According to r2SCAN, Al at the Σ13 (431)[-111] STGB in fcc Cu (substitutional at the most compressed Cu site, one solute per 0.98 nm²) (remark: this method missed its lab check) has an E_seg relative to a substitutional site in bulk Cu (negative if bound) of 0.01 eV.